Within CCSD(T)//ωB97X-D3(BJ), the gas-phase dissociative electron attachment e⁻ + Ir(NMe2)2 → Ir(NMe2)⁻ + NMe2 (remark: not checked against measurements) is found to have a thermodynamic threshold (T = 0 K) of 2.58 eV.

Within CCSD(T)//ωB97X-D3(BJ), the gas-phase dissociative electron attachment e⁻ + GaMe2Ph → GaMe2⁻ + Ph (remark: not checked against measurements) is found to have a thermodynamic threshold (T = 0 K) of 2.80 eV.

the gas-phase dissociative electron attachment e⁻ + Sb(tBu)Cl2 → Sb(tBu)Cl⁻ + Cl was studied in ωB97M-V//ωB97X-D3(BJ) (remark: not checked against measurements), where its thermodynamic threshold (T = 0 K) equals 1.99 eV.

Within CCSD(T)//ωB97X-D3(BJ), the gas-phase ion-pair formation e⁻ + TaCl5(NH3) → TaCl4(NH3)⁺ + Cl⁻ + e⁻ (remark: not checked against measurements) is found to have a thermodynamic threshold (T = 0 K) of 6.92 eV.

the gas-phase dissociative ionization e⁻ + Te(NEt2)(OH) → Te(OH) + NEt2⁺ (rearranged) + 2 e⁻ was studied in CCSD(T)//ωB97X-D3(BJ) (remark: not checked against measurements), where its thermodynamic threshold (T = 0 K) equals 7.16 eV.

the gas-phase dissociative ionization e⁻ + Fe(CO)4(NMe3) → Fe(CO)3(NMe3)⁺ + CO + 2 e⁻ was studied in r2SCAN-D4//ωB97X-D3(BJ) (remark: not checked against measurements; the double hybrid and the other functionals disagree; a ground state's spin is unsure), where its thermodynamic threshold (T = 0 K) equals 8.39 eV.

the gas-phase electron-impact dissociative ionization Mn(SiH3)(CO)5 + e⁻ → SiH3⁺ + Mn(CO)5 + 2e⁻ was studied in PBE0-D3(BJ)//ωB97X-D3(BJ) (remark: not checked against measurements), where its thermodynamic threshold (T = 0 K) equals 10.75 eV.

Within PBE0-D3(BJ)//ωB97X-D3(BJ), the gas-phase ion-pair formation e⁻ + Nb(O)Et3 → NbEt3⁺ + O⁻ + e⁻ (remark: not checked against measurements) is found to have a thermodynamic threshold (T = 0 K) of 11.65 eV.

the gas-phase ion-pair formation e⁻ + YCl2(NHtBu) → YCl2⁻ + NHtBu⁺ (rearranged) + e⁻ was studied in ωB97M-V//ωB97X-D3(BJ) (remark: not checked against measurements), where its thermodynamic threshold (T = 0 K) equals 7.47 eV.

Within CCSD(T)//ωB97X-D3(BJ), the gas-phase dissociative ionization e⁻ + Sb(NHMe)3 → Sb(NHMe)2 + NHMe⁺ (rearranged) + 2 e⁻ (remark: not checked against measurements) is found to have a thermodynamic threshold (T = 0 K) of 8.63 eV.

the gas-phase dissociative ionization e⁻ + Ti(NMe2)(OH)2 → Ti(OH)2 + NMe2⁺ (rearranged) + 2 e⁻ was studied in r2SCAN-D4//ωB97X-D3(BJ) (remark: not checked against measurements), where its thermodynamic threshold (T = 0 K) equals 9.49 eV.

Within ωB97M-V//ωB97X-D3(BJ), the gas-phase dissociative ionization e⁻ + La(iPr-fmd)3 → La(iPr-fmd)2⁺ + iPr-fmd + 2 e⁻ (iPr-fmd: N,N'-diisopropylformamidinato) (remark: not checked against measurements) is found to have a thermodynamic threshold (T = 0 K) of 9.03 eV.

Within ωB97M-V//ωB97X-D3(BJ), the gas-phase dissociative ionization e⁻ + BMe2(hfac) → BMe2 + hfac⁺ (rearranged) + 2 e⁻ (hfac: hexafluoroacetylacetonato) (remark: not checked against measurements) is found to have a thermodynamic threshold (T = 0 K) of 15.66 eV.

Within B2GP-PLYP-D3(BJ)//ωB97X-D3(BJ), the gas-phase ion-pair formation e⁻ + MoCl(NCMe)2 → MoCl(NCMe)⁻ (rearranged) + MeCN⁺ + e⁻ (NCMe: acetonitrile) (remark: not checked against measurements) is found to have a thermodynamic threshold (T = 0 K) of 12.72 eV.

the gas-phase dissociative ionization e⁻ + RhCp(vtms) → RhCp + SiMe3(vinyl)⁺ + 2 e⁻ (vtms: vinyltrimethylsilane) was studied in ωB97M-V//ωB97X-D3(BJ) (remark: not checked against measurements), where its thermodynamic threshold (T = 0 K) equals 11.19 eV.

the gas-phase dissociative electron attachment e⁻ + V(OH)(OEt)3 → V(OEt)3⁻ + OH was studied in ωB97M-V//ωB97X-D3(BJ) (remark: not checked against measurements), where its thermodynamic threshold (T = 0 K) equals 2.99 eV.